Q: What does r2SCAN give for an N dangling bond (backed by three Ga) with added F near the interface of Al2SiO5 on GaN(0001) (1.2 Å into the GaN from interface 2, the N face, (000-1), of GaN against Al2SiO5) (remark: one site in one model; the site was built around H, so may be tight; a lower structure may be missing; the passivant doesn't stay bonded at the defect; the defect moves or rebonds away from this site; its depth differs with its charge; not checked against measurements)?
A: The binding energy (positive if bound) relative to interstitial F 5.1 Å into the GaN (Fermi level at mid-gap of GaN) is 2.87 eV and the binding energy (positive if bound) relative to interstitial F 5.1 Å into the GaN (Fermi level at the CBM of GaN) is 2.40 eV.